{"formula": "RuIr", "sg": "P-6m2", "case": "(11-20) surface, 8.1 Å film", "xc": "DFT-PBEsol", "density of states N(E) averaged over approximately EF ± 0.2 eV [states/eV per atom]": 1.525}
{"formula": "NiTeSe", "sg": "No. 156", "case": "(11-20) face, 9.3 Å film", "xc": "DFT-r2SCAN", "density of states N(E) averaged over approximately EF ± 0.2 eV [states/eV per atom]": 0.467}
{"formula": "L12 La3In", "sg": "Pm-3m", "case": "(111) surface, 11.7 Å film", "xc": "DFT-PBEsol", "remark": "doubtful", "density of states N(E) averaged over approximately EF ± 0.2 eV [states/eV per atom]": 1.290}
{"formula": "MgLiSn", "sg": "No. 216", "case": "(110) face, 9.0 Å film", "xc": "DFT-PBE", "density of states N(E) averaged over approximately EF ± 0.2 eV [states/eV per atom]": 0.578}
{"formula": "NiAl", "case": "(110)-oriented film, about 12 Å thick, with Si for the outermost Al", "xc": "DFT (LDA)", "density of states N(E) averaged over approximately EF ± 0.2 eV [states/eV per atom]": 0.402}
{"formula": "NbGaC2", "sg": "No. 164", "case": "(11-20) face, 7.0 Å film", "xc": "DFT-PBE", "density of states N(E) averaged over approximately EF ± 0.2 eV [states/eV per atom]": 0.252}
{"formula": "NiAs-type CrSe", "case": "(10-10) face, 13.1 Å film", "xc": "BLYP", "remark": "not the ground state", "density of states N(E) averaged over approximately EF ± 0.2 eV [states/eV per atom]": 0.424, "spin polarisation near the Fermi level [%]": 51.22, "largest on-site spin moment [μB]": 4.036}
{"formula": "PtNiCu2", "sg": "No. 8", "case": "(010) face, 7.9 Å film", "xc": "DFT-PBEsol", "density of states N(E) averaged over approximately EF ± 0.2 eV [states/eV per atom]": 0.954, "largest on-site spin moment [μB]": 0.661}
{"formula": "Li4NiPdAs4", "sg": "No. 12", "case": "(100) face, 18.9 Å film", "xc": "DFT-PBEsol", "density of states N(E) averaged over approximately EF ± 0.2 eV [states/eV per atom]": 0.203}
{"formula": "B2 FeRh", "case": "(110) face, 10.5 Å film", "xc": "DFT-PBEsol", "remark": "doubtful", "density of states N(E) averaged over approximately EF ± 0.2 eV [states/eV per atom]": 0.847}
{"formula": "W", "sg": "Im-3m", "xc": "BLYP+SOC", "density of states N(E) averaged over approximately EF ± 0.2 eV [states/eV per atom]": 0.441, "mean Fermi velocity ⟨vF⟩ [10⁵ m/s]": 8.104}
{"formula": "WNb", "sg": "No. 65", "case": "(010) face, 9.1 Å film", "xc": "DFT-PBE", "density of states N(E) averaged over approximately EF ± 0.2 eV [states/eV per atom]": 0.855}
{"formula": "TaPtS3Se", "sg": "No. 6", "xc": "DFT-r2SCAN", "density of states N(E) averaged over approximately EF ± 0.2 eV [states/eV per atom]": 0.544}
{"formula": "HfZr2CN2", "sg": "Immm", "case": "(001) surface, 14.7 Å film", "xc": "vdW-DF-cx", "density of states N(E) averaged over approximately EF ± 0.2 eV [states/eV per atom]": 0.317}
{"formula": "1T-VTe2", "sg": "P-3m1", "case": "sheet, 1 layer", "xc": "optB86b-vdW", "density of states N(E) averaged over approximately EF ± 0.2 eV [states/eV per atom]": 0.699, "spin polarisation near the Fermi level [%]": -22.52, "largest on-site spin moment [μB]": 0.610}
{"formula": "Ag2CuSn", "sg": "No. 31", "case": "(100) face, 4.6 Å film", "xc": "DFT (LDA)", "density of states N(E) averaged over approximately EF ± 0.2 eV [states/eV per atom]": 0.503}